Q: What does PW91 give for TiCoCu2 (P4mm) (remark: doubtful: it includes the strain energy of another functional's geometry)?
A: The energy of formation is -0.09 eV per atom.

Q: What does DFT-PBEsol give for rhombohedral Ta2Mo3 (R-3m, rhombohedral)?
A: The energy of formation is -0.17 eV per atom.